{"formula": "LiCa₇Fe₈Te₈O₄₈", "sg": "P1, no. 1", "xc": "r2SCAN+U, under hydrostatic pressure", "bulk modulus under hydrostatic pressure [GPa]": 86}
{"formula": "Se₂S₇", "sg": "C2, no. 5", "xc": "r2SCAN+rVV10", "magnetic moment [μB/atom]": 0.00}
{"formula": "NbPt7B", "sg": "P4/mcc", "xc": "LDA", "calculated band gap [eV]": 0.00}
{"formula": "ScHfCN(001) surface", "sg": "P4/nmm, no. 129", "xc": "RPBE", "remark": "on (001), next to N and Sc", "barrier to splitting gaseous H2 in RPBE [eV]": 0.68, "transition-state energy for splitting H2 in RPBE [eV]": 0.68, "energy of H2's fragments side by side in RPBE [eV]": 0.57}
{"formula": "Te₁₇Se₁₂", "sg": "P1, no. 1", "xc": "DD-RSH-CAM with spin-orbit coupling", "calculated excess of the least direct gap over the band gap by DD-RSH-CAM [eV]": 0.05}
{"formula": "Cs₃MgI₅(213) surface", "sg": "I4/mcm, no. 140", "xc": "r2SCAN+rVV10", "remark": "perhaps lowered by a distortion", "surface energy [J/m2]": 0.24}
{"formula": "CoAlGeO₅(101) surface", "sg": "P1̄, no. 2", "case": "spin-unpolarized", "xc": "r²SCAN", "surface energy [J/m2]": 1.42}
{"formula": "Cu₂BeGeSe₄", "sg": "I4̄2m, no. 121", "xc": "HSE06", "magnetic moment [μB/atom]": 0.00}
{"formula": "GdSiSe₃", "sg": "P2₁/c, no. 14", "xc": "r²SCAN", "remark": "the magnetic order is undecided", "magnetic moment [μB/atom]": 0.00}
{"formula": "SrBiTiO3F3", "sg": "Pc", "xc": "G0W0 with spin-orbit coupling", "calculated band gap [eV]": 4.98}
{"formula": "Li2MnN", "sg": "P6/mmm", "xc": "r²SCAN", "volume [Å³/atom]": 11.2}
{"formula": "KS₄", "sg": "C2, no. 5", "xc": "r2SCAN+rVV10", "volume [Å³/atom]": 27.5}
{"formula": "B1 calcium selenide", "xc": "r²SCAN", "bulk modulus [GPa]": 52, "expt.": "bulk modulus = 52 GPa (298 K, isothermal)"}
{"formula": "Pb₃Sc₄O₁₂", "sg": "R3, no. 146", "case": "V_O⁰ center", "xc": "r²SCAN", "change of the net moment by a vacancy [μB]": 0.00}
{"formula": "BeZn₅P₄(011) surface", "sg": "Pmmn, no. 59", "xc": "the study of adsorption in HSE06+D4 (starting from r2SCAN's structures)", "adsorption energy of CO by HSE06+D4 [eV]": -0.62}
{"formula": "NiCu₆Ge(112) surface", "sg": "P4/mmm, no. 123", "xc": "RPBE", "remark": "on (112), next to Ni", "barrier to splitting adsorbed H2 in RPBE [eV]": 0.16, "transition-state energy for splitting H2 in RPBE [eV]": -0.11}
{"formula": "Ti₄AlSnB₃N", "sg": "P6̄m2, no. 187", "xc": "r²SCAN", "energy above competing phases [meV/atom]": 54, "states at Fermi level [per eV per atom]": 0.33}
{"formula": "In₃₁Bi₂₉O(001) surface", "sg": "Cm, no. 8", "xc": "r²SCAN", "adsorption energy of whole H2O in r2SCAN [eV]": -0.54}
{"formula": "Ti3W2O12", "sg": "C2/m", "case": "(001) surface, on: anion", "xc": "r2SCAN+U", "adsorption energy of H on an anion [eV]": -0.46}
{"formula": "AgBe₂Au₃O₈", "sg": "P2₁/m, no. 11", "xc": "r2SCAN+rVV10", "shear modulus [GPa]": 52, "Young's modulus [GPa]": 139}
{"formula": "K2MgSiO4", "sg": "Pca21", "xc": "r²SCAN", "density [g/cm³]": 2.78, "energy above competing phases [meV/atom]": -22, "cohesive energy [eV/atom]": 5.10}
{"formula": "ScZr₂N₃", "sg": "Pnma, no. 62", "xc": "r²SCAN", "formation energy [eV/atom]": -2.05}
{"formula": "Li₆MgTe₄(101) surface", "sg": "P4̄m2, no. 115", "xc": "r²SCAN", "surface energy [J/m2]": 0.36}
{"formula": "ZnVO3", "sg": "P-1", "xc": "HSE06 (on a learned potential's structures, which DFT didn't relax again where its forces were small, with any size correction from that potential's own relaxations, and in HSE06's lattice)", "migration barrier for interstitial H in all three directions, by HSE06 [eV]": 1.13}
{"formula": "Ca₂FeScO₆", "sg": "P2₁/c, no. 14", "xc": "r2SCAN+U", "calculated least direct gap [eV]": 1.29}
{"formula": "Li₂SnTeO₆", "sg": "Pnn2, no. 34", "xc": "r2SCAN+rVV10", "density [g/cm³]": 5.48, "energy above competing phases [meV/atom]": -12, "cohesive energy [eV/atom]": 4.44}
{"formula": "KNb12C6O6", "sg": "P-31m", "xc": "r²SCAN", "volume [Å³/atom]": 14.3}
{"formula": "Ba₂CdZnTe₄(100) surface", "sg": "I4̄2m, no. 121", "xc": "r2SCAN+rVV10", "surface energy [J/m2]": 0.53}
{"formula": "LiAuF₄ (lithium tetrafluoroaurate)", "sg": "Cmc2₁, no. 36", "xc": "r2SCAN+rVV10", "calculated band gap [eV]": 2.82}
{"formula": "BaHf₁₂Se₈", "sg": "P4/mmm, no. 123", "xc": "r²SCAN", "shear modulus [GPa]": 30, "Young's modulus [GPa]": 75}
{"formula": "MnU2N4", "sg": "I4/mmm", "xc": "r²SCAN", "formation energy [eV/atom]": -1.38}
{"formula": "Sr9Fe5WO21", "sg": "Cm", "xc": "r2SCAN+U", "volume [Å³/atom]": 12.9}